With HSE06 on r²SCAN geometries, we obtain for the full screw dislocation in cubic boron nitride (space group F4̄3m) (b = 1/2⟨110⟩, ξ ∥ ⟨110⟩, most favourable core geometry identified, periodic array of dipoles with cores spaced 13 Å) (remark: not checked against measurements) a line energy (core and elastic parts) of 2.691 eV/Å.